Computed values

La5Ni2As (C2/c)
functional: r2SCAN meta-GGA
density: 6.62 g/cm³
energy above competing phases: 42 meV/atom
cohesive energy: 4.55 eV/atom
states at Fermi level: 0.88 per eV per atom

Sr2LaGaS5 (P2_1/c, #14)
functional: r2SCAN meta-GGA
formation energy: -2.0 eV/atom